Simulation summary

formula  functional  remark  result
HfNBr on phosphorene  r²SCAN+rVV10 with HSE06 band edges  -  band offset CBM(HfNBr) − CBM(phosphorene) -0.194 eV
W0.25Mo0.75Te2/WTeS heterobilayer  r²SCAN+rVV10 with HSE06 band edges  -  band offset CBM(Mo0.75W0.25Te2) − CBM(WTeS) 0.624 eV
TiNBr/SnS heterobilayer  r²SCAN+rVV10 with HSE06 band edges  unreliable, as it has next to no gap  band offset CBM(TiNBr) − CBM(SnS) -1.615 eV
SnS2/BiI3 heterobilayer  r²SCAN+rVV10 with HSE06 band edges  -  band offset CBM(SnS2) − CBM(BiI3) -0.274 eV
ZrS3/WSi2N4 heterobilayer  r²SCAN+rVV10 with HSE06 band edges  -  band offset CBM(ZrS3) − CBM(WSi2N4) -1.625 eV
SnS/PtTeS heterobilayer  r²SCAN+rVV10 with HSE06 band edges  unreliable, as it has next to no gap  band offset CBM(SnS) − CBM(PtTeS) 1.582 eV
WSeTe/W0.75Mo0.25S2 heterobilayer  r²SCAN+rVV10 with HSE06 band edges  -  band offset CBM(WSeTe) − CBM(Mo0.25W0.75S2) 0.700 eV
SnS2 on PtS2  r²SCAN+rVV10 with HSE06 band edges  -  band offset CBM(SnS2) − CBM(PtS2) -0.668 eV
GaS/PtSe2 heterobilayer  r²SCAN+rVV10 with HSE06 band edges  -  band offset CBM(GaS) − CBM(PtSe2) 0.567 eV
MoSeTe on WS2  r²SCAN+rVV10 with HSE06 band edges  -  band offset CBM(MoSeTe) − CBM(WS2) 0.353 eV
PtO2/SnSe2 heterobilayer  r²SCAN+rVV10 with HSE06 band edges  -  band offset CBM(PtO2) − CBM(SnSe2) 0.404 eV
WSeS/HfSSe heterobilayer  r²SCAN+rVV10 with HSE06 band edges  -  band offset CBM(WSeS) − CBM(HfSSe) 0.784 eV